First-principles data

Task: estimate the r2SCAN result for AsTi2 (I4/mmm, no. 139).
Answer: lattice constant a 3.672 Å, lattice constant c 14.19 Å, density 5.927 g/cm³, mean distance to the nearest neighbour 2.605 Å and mean distance from Ti to its 5 nearest neighbours 2.632 Å

Q: What does r2SCAN give for Ag2GeTe4Zn (I-4, no. 82)?
A: The lattice constant a is 6.349 Å, the lattice constant c is 12.10 Å, the density is 5.883 g/cm³, the mean distance to the nearest neighbour is 2.667 Å and the mean distance from Ag to its 4 nearest neighbours is 2.782 Å.